Calculated properties

orthorhombic AgVO3·H2O (Pnma, no. 62) by r2SCAN+rVV10 → Bader volume averaged over Ag sites 21.7 Å³, Bader volume averaged over V sites 7.0 Å³, Bader volume averaged over O sites 15.2 Å³, Bader volume averaged over H sites 1.7 Å³